Calculated properties

According to harmonic transition-state theory on r²SCAN+rVV10//rev-vdW-DF2, Co/Si-terminated CoSi(100): SiClOC(CH$_3$)(CHC(CH$_3$)(O))* -> acac* + SiCl* (acac: acetylacetonate) (remark: the same calculation in rev-vdW-DF2 missed its lab check on barriers; the saddle has no imaginary mode on a rigid slab; the slab's lower magnetic state isn't used) has a log10 k$_f$(200 °C) in s⁻¹ of 7.1, a log10 k$_f$(300 °C) in s⁻¹ of 8.1, a log10 k$_f$(400 °C) in s⁻¹ of 8.9 and a log10 of the site-normalized backward rate constant in s⁻¹ at unit coverages, 300 °C of 10.8.